Calculated properties

compound & space group & functional & remark & result \\
\hline
CrB-type PtZr(111) surface & - & r2SCAN+rVV10 & - & surface energy 1.91 J/m2 \\
Hf2ZrN & R-3m & r2SCAN & - & energy of formation -0.97 eV/atom \\
tetragonal Ba$_3$Mg$_4$Y & #123 & r2SCAN & the magnetic order is undecided & net moment 0.02 μB/atom \\
rhombohedral AlAsSZn(11$\bar{2}$0) surface & #160 & the study of adsorption in HSE06 (starting from r2SCAN's structures) & - & adsorption energy of S by HSE06 0.01 eV \\